First-principles data

[r2SCAN+U] AlVSbO6 (P4_2nm, no. 102), at 300 kelvin: cubic force at classical thermal amplitudes (% of harmonic) = 12, four-phonon scattering as a percentage of all scattering of heat-carrying phonons = 2, Wigner coherence term as a percentage of total κ_L = 2
[r2SCAN meta-GGA] Y3SbO7 (P-1, no. 2): mean on-site interatomic force constant (IFC) for Y = 229 N/m, mean on-site interatomic force constant (IFC) for Sb = 592 N/m, mean on-site interatomic force constant (IFC) for O = 202 N/m